formula & case & theory & remark & result \\
\hline
O adsorbed on clean W(110), coverage 7.1 nm⁻² & removal of one surface atom as WO3(g), A = 0.85 nm² per surface cell & rev-vdW-DF2//r²SCAN+rVV10 & not checked against measurements; an upper bound & lowest removal energy found among the sites, with any ligands supplied by the surface 10.86 eV \\
amorphous SiO2 with a surface Si-CH3 density of 4.1 nm⁻² & etch step (*O)3Si(CH3) + HF(g) + H2O(g) → (*O)2SiF(CH3) + *OH + H2O(g) (HF breaking the Si-O back bond, with H2O as the proton's relay), four-coordinate Si site, Si-O = 1.61/1.64/1.66 Å and Si-C = 1.84 Å in the initial state, 1.66 Å bond dissociates, 1.45 nm² periodic cell & r²SCAN+rVV10 & one patch of a glass that a learned potential made; one site of one small amorphous model & TS imaginary frequency (lower bound) 343 cm^-1 \\
clean Si(001)-(2×1) surface & band of the symmetric Si-H stretch of SiH2 bonded to C and Si (one mode per cell) at the reacting site after the step Si2H6(g) → Si2H5* + H* (at the two atoms of one dimer (bare Si and bare C)), A_cell = 2.4 nm² & r²SCAN+rVV10 & the product may have lower forms & d_avg of the bonds involved in the stretching mode 1.490 Å; bond-projected interatomic force constant in Cartesian coordinates 16.0 eV/Å² \\
dissociation of adsorbed NH3 into adsorbed NH2 and H on C-precovered Mo(321) (9.0 C atoms per nm²) & lateral cell area: 1.11 nm² & harmonic transition-state theory on rev-vdW-DF2 & this method missed its lab check on clean surfaces' barriers; the surface itself rearranges; the search may have missed a lower arrangement of the layer; may include a further rebuilding of the surface; any barrier to entering the layer is left out & log10 of the unblocked reaction probability per gas-surface encounter at 300 °C (no blocking by the layer) 0.0 \\